Calculated properties

We ran r2SCAN+rVV10 on the reaction [C5H14NSi]* + HfCpCl3 → Cl* + [C5H14NSi]Hf(C5H5)Cl2* (HfCpCl3 = trichloro(cyclopentadienyl)hafnium) at a full inhibitor layer of (dimethylamino)trimethylsilane (bound by SiMe3(NMe2) → SiC5H14N* + ½ H2; 1.9 per nm²) on clean Ru(0001) (in-plane cell area 1.57 nm²) (remark: not checked against measurements; an unconfirmed saddle) and found that its TS energy relative to separated reactants is 0.56 eV and its activation barrier from the adsorbed state is 1.06 eV.

When C2H4 adsorbed on the (131) surface of C54-phase TiSi2 with mixed Si/Ti termination (lattice parameters a < b < c) is calculated with rev-vdW-DF2, the ZPE change on adsorption is 0.05 eV, the Bader charge on the adsorbate (net) is -1.27 e, the Δφ on adsorption at 1.11 nm² per adsorbate is -0.30 eV and the highest harmonic wavenumber of the adsorbate is 2971 1/cm.

We ran r2SCAN+rVV10 on a single W adatom on W(110) under 3% of biaxial tension (remark: this method missed its lab check on metal adatoms) and found that its atomic adsorption energy with respect to the isolated atom (negative means binding) is -7.142 eV.

We ran ωB97X-D3(BJ) on gaseous SbF2Cl⁻ (doublet, anion of: chlorodifluoroantimony) and found that its ZPE correction is 0.102 eV.

When a Ga atom (bonded to 5 O at 1.86 to 2.07 Å) in amorphous InGaZnO4 (cooled at 3 K/ps) (defect-free, quenched sample 4) is calculated with r2SCAN with semicore states (remark: such values missed their lab check; a learned potential made the glass), the C_Q(⁷¹Ga) is -20.5 MHz.

We ran r2SCAN on C at the asymmetric 31° grain boundary (-5 -3 4)/(-3 2 1) in θ-CuAl2 (lowest arrangement found, 1.81 solute atoms per nm²) and found that its minimum C-Al internuclear distance is 1.97 Å and its average volume of the Voronoi polyhedra around the C solute atoms is 10.3 Å³.

When a shorted capacitor of tetragonal (P4mm) PbTiO3 (001) between Pt(001) electrodes (17 cation planes thick, ending in TiO2, at -3% biaxial strain, fcc Pt strained to fit the film, abrupt single-domain model) is calculated with PBEsol on r2SCAN+rVV10 geometries (remark: the same calculation in r2SCAN+rVV10 missed its lab check; includes any change in the interface's bonding), the Φn(P away from electrode) − Φn(P toward electrode) is -0.24 eV.

We ran HSE06 on Mg at the Ti position adjacent to interstitial H in anatase titanium dioxide (most stable geometry for each charge state) (remark: an unsure charge correction; not checked against measurements) and found that its variation in defect formation energy with Fermi level at the top of the valence band, charge state -1, isotropic volume change of +1.5% is -105 meV, its E_form(ε_biax = +2%) − E_form(ε_biax = 0), (001) plane, q = -1, EF = EV is -330 meV and its E_form(ε = +1%) − E_form(ε = 0), uniaxial σ ∥ [100], q = -1, EF = EV, lowest-energy orientation is -88 meV.